Simulation summary

At the optB88-vdW on rev-vdW-DF2 geometries level, an ordered monolayer of the amine C6H7N (R-NH2 → RNH2*, R = phenyl) on bare (10$\bar{1}$0)-oriented GaN surface (grafting density 2.43 molecules/nm², 2 per simulation cell) (remark: this kind of calculation missed its lab check; such changes were mostly too negative; protons moved, so the layer isn't quite the equation's product) shows a change in work function after coating, taken as the vacuum-level step with band bending neglected of -1.04 eV.
According to rev-vdW-DF2, an ordered monolayer of the carboxylic acid C7H6O2 (R-COOH → RCOO* + H*, R = phenyl, H* on a surface anion) on adsorbate-free α-Al$_{2}$O$_{3}$(1$\bar{1}$02) (grafting density 2.74 molecules/nm², 2 per simulation cell) (remark: this kind of calculation missed its lab check; such changes were mostly too negative) has a change in work function after coating, taken as the vacuum-level step with band bending neglected of -1.10 eV.
According to optB88-vdW on rev-vdW-DF2 geometries, an ordered monolayer of the sulfonic acid C6H6O3S (R-SO3H → RSO3* + H*, R = phenyl, H* on a surface anion) on bare monoclinic ZrO2(-111) (4.51 molecules per nm², 2 per cell) (remark: this kind of calculation missed its lab check; such changes were mostly too negative) has a change in work function after coating, taken as the vacuum-level step with band bending neglected of -1.38 eV.
At the rev-vdW-DF2 level, an ordered monolayer of the alkyne C8H6 (R-C≡CH → RCC* + ½ H2, R = phenyl) on bare (100)-oriented TiN surface (grafting density 3.2 molecules/nm², 2 per simulation cell) (remark: this kind of calculation missed its lab check; such changes were mostly too negative) shows a coating-induced work function change of 0.93 eV.
At the rev-vdW-DF2 level, an ordered monolayer of the phosphonic acid C7H9O3P (R-PO(OH)2 → RPO3H* + ½ H2, R = benzyl) on bare Ta(110) (5.21 molecules per nm², 2 per cell) (remark: this kind of calculation missed its lab check; such changes were mostly too negative) shows a coating-induced work function change of -2.54 eV.
According to r2SCAN+rVV10 on rev-vdW-DF2 geometries, an ordered monolayer of the thiol C10H5F17S (R-SH → RS* + H*, R = 1H,1H,2H,2H-perfluorodecyl, H* on a surface anion) on uncoated rutile-phase SnO$_{2}$(110) (grafting density 2.33 molecules/nm², 1 per simulation cell) (remark: this kind of calculation missed its lab check; sensitive to the slab's thickness; such changes were mostly too negative) has a change in work function after coating, taken as the vacuum-level step with band bending neglected of -0.03 eV.
At the r2SCAN+rVV10 on rev-vdW-DF2 geometries level, an ordered monolayer of the amine C4H11N (R-NH2 → RNH2*, R = butyl) on bare WC(0001), ending in W (grafting density 5.47 molecules/nm², 2 per simulation cell) (remark: this kind of calculation missed its lab check; such changes were mostly too negative) shows a coating-induced work function change of -3.23 eV.
According to optB88-vdW on rev-vdW-DF2 geometries, an ordered monolayer of the carboxylic acid C7HF5O2 (R-COOH → RCOO* + ½ H2, R = pentafluorophenyl) on clean Pt(111) single-crystal surface (grafting density 3.75 molecules/nm², 2 per simulation cell) (remark: this kind of calculation missed its lab check; such changes were mostly too negative; noisy by about 0.05 eV) has a coating-induced work function change of -0.30 eV.